First-principles data

the orthorhombic Nb₂ZrC₃ (010) surface [Immm, No. 71] was studied in the study of adsorption in HSE06+D4 (starting from r2SCAN's structures), where its adsorption energy of H by HSE06+D4 equals 0.03 eV.
Within the study of adsorption in HSE06+D4 (starting from r2SCAN's structures), the CuAu-ordered Ga₂AsP (112) surface is found to have an adsorption energy of H by HSE06+D4 of 0.41 eV.
Within the study of adsorption in HSE06+D4 (starting from r2SCAN's structures), the Heusler InZrNi₂ (110) surface is found to have an adsorption energy of H by HSE06+D4 of -1.08 eV, an adsorption energy of CO by HSE06+D4 of -2.56 eV and an adsorption energy of H less that of CO by HSE06+D4 of 1.47 eV.
the hexagonal ZrHf (10-11) surface [P-6m2, No. 187] was studied in the study of adsorption in HSE06+D4 (starting from r2SCAN's structures) (remark: on one of two sides that nearly tie), where its adsorption energy of H by HSE06+D4 equals -1.32 eV.
the vulcanite copper monotelluride (001) surface was studied in the study of adsorption in HSE06+D4 (starting from r2SCAN+rVV10's structures), where its adsorption energy of H by HSE06+D4 equals 0.66 eV, its adsorption energy of CH3 by HSE06+D4 equals 1.54 eV and its adsorption energy of H less that of CH3 by HSE06+D4 equals -0.88 eV.
Within the study of adsorption in HSE06+D4 (starting from r2SCAN's structures), the tetragonal ZnCu₂Ni (111) surface [P4/mmm, No. 123] is found to have an adsorption energy of H by HSE06+D4 of -0.79 eV.
the tetragonal Ta₂ZrN (001) surface [P4/nmm, No. 129] was studied in the study of adsorption in HSE06+D4 (starting from r2SCAN's structures), where its adsorption energy of H by HSE06+D4 equals 0.09 eV.
the orthorhombic Zr₆Hf₃O (061) surface [Cmc2₁, No. 36] was studied in the study of adsorption in HSE06+D4 (starting from r2SCAN's structures) (remark: on one of two sides that nearly tie), where its adsorption energy of H by HSE06+D4 equals -1.45 eV.
Within the study of adsorption in HSE06+D4 (starting from r2SCAN's structures), the orthorhombic CuNi₂Ca₂ (001) surface [Immm, No. 71] is found to have an adsorption energy of H by HSE06+D4 of -0.84 eV, an adsorption energy of CO by HSE06+D4 of -2.40 eV and an adsorption energy of H less that of CO by HSE06+D4 of 1.56 eV.
The (10-10) surface of Zr2InN [P63/mmc] was studied in the study of adsorption in HSE06+D4 (starting from r2SCAN's structures), where its adsorption energy of H by HSE06+D4 equals -0.79 eV.
Within the study of adsorption in HSE06+D4 (starting from r2SCAN's structures), the monoclinic Ga₂Au₃Rb₂ (100) surface [P2₁/c, No. 14] is found to have an adsorption energy of H by HSE06+D4 of -0.33 eV, an adsorption energy of CO by HSE06+D4 of -0.40 eV and an adsorption energy of H less that of CO by HSE06+D4 of 0.07 eV.
the rhombohedral SnInRh₃Se₂ (0001) surface [R-3m, No. 166] was studied in the study of adsorption in HSE06+D4 (starting from r2SCAN+rVV10's structures), where its adsorption energy of H by HSE06+D4 equals -0.78 eV.